Simulation summary

Q: What does hybrid DFT (HSE06) give for GeMn4Sn3Sr4 (I4mm) (remark: not the ground state; doubtful)?
A: The volume is 28.3 Å³/atom.

Q: What does PET-MAD-S 1.6 (machine-learned potential) give for Y3ZnCu2 (P4/mmm)?
A: The volume is 21.4 Å³/atom.

Q: What does SOGGA give for AgF2Na (P2_1/m)?
A: The volume is 13.2 Å³/atom.

Task: estimate the DFT-PBEsol result for GeSiW2 (Pmmm).
Answer: volume 14.8 Å³/atom